First-principles data

orthorhombic Co2 Cu2 Fe2 Ge3 Sn1 in #25; GGA-PBEsol; enthalpy of mixing ΔH_mix from the Pmma end members CuFeCoGe2 and CuFeCoSn2 21.76 meV atom⁻¹; ν_VRH 0.292; longitudinal wave velocity of the polycrystalline aggregate 5.469 km/s; transverse wave speed cT in a polycrystalline solid 2.963 km/s; Debye temperature ΘD from the average sound velocity 417.8 K
tetragonal Nb4 Pt3 Rh1 in #123, (110)-oriented surface, 3.9 Å thick film; r2SCAN+SOC; vacuum work function 4.26 eV
MgAg12Sn3 in P4/mmm, neutral Ag vacancy (site 1 of 5), 32-atom cell; GGA-PBEsol; N(E) within ~0.4 eV of EF 0.326 states/eV per atom
Pb2SnS3 in Immm, (100) surface, 4.1 Å film; HSE06 hybrid DFT; calculated Eg 2.24 eV
K2S3 in Cmc21, (100) surface, 14.3 Å film; GGA-PBEsol; valence band maximum below the vacuum level 4.78 eV
trigonal Ba1 Pd2 Sb2 Zr1 in #164; DFT-LDA (remark: doubtful: it includes the strain energy of another functional's geometry); heat of formation -0.90 eV atom⁻¹
tetragonal Ca6 Ga1 Zn1 in #139, neutral Zn monovacancy (V(Zn)), 32 atoms per supercell, pure elements as reference; optB88-vdW; energy of formation 1.02 eV
orthorhombic Au13 Cu3 in #38, neutral Au monovacancy (V(Au)) (site 5 of 7), 32-atom simulation cell; optB88-vdW; N(E) within ~0.4 eV of EF 0.287 states/eV per atom
tetragonal Fe1 Pd14 Ta1 in #123, In atom occupying a Pd lattice site (In(Pd)) (site 4 of 5), 1/28 substitution; PET-OMat-S (machine-learned potential); substitutional energy -0.63 eV
orthorhombic Au1 La1 Si3 Y1 in #69, neutral antisite Si on the Au sublattice (Si(Au)), 24-atom simulation cell; mTASK; N(E) within ~0.4 eV of EF 0.284 states/eV per atom
cubic Cu1 Pt1 Sb1 in #216; HSEsol; N(E) within ~0.2 eV of EF 0.366 states/eV per atom; avg. Fermi velocity vF 11.19 10⁵ m/s
rhombohedral Al1 Pd1 Sr2 in #160, (11-20)-oriented surface, 13.1 Å thick film; HSE03; N(E) within ~0.2 eV of EF 0.727 states/eV per atom
orthorhombic Ag1 Y5 Zn2 in #69, neutral Y monovacancy (V(Y)) (15-fold site), 32-atom simulation cell; r2SCAN+SOC; N(E) within ~0.4 eV of EF 1.088 states/eV per atom
Co2AuSn in Pmmm, neutral Co vacancy (site 1 of 2), under +1% of biaxial strain in the (100) plane ({110} on the underlying tetragonal axes), 32-atom cell; r2SCAN meta-GGA (remark: doubtful: the cells may differ in a second way, such as a distortion that only some of them made, so their differences needn't come from the stated change); N(E) within ~0.4 eV of EF 0.485 states/eV per atom; spin polarisation near the Fermi level -35.02 %; net μ_spin per cell 24.16 Bohr magnetons; largest local spin magnetic moment μ_spin 1.755 Bohr magnetons
rhombohedral Au1 Co1 Ir2 La6 in #146, Pt atom occupying an Ir lattice site (Pt(Ir)) (next to 1 Co and 6 La), 1/6 substitution; HISS; N(E) within ~0.4 eV of EF 0.666 states/eV per atom
tetragonal Al2 As5 Ga3 in #119, (100)-oriented surface, 8.0 Å thick film; r2SCAN meta-GGA; γ_surf 0.77 J/m2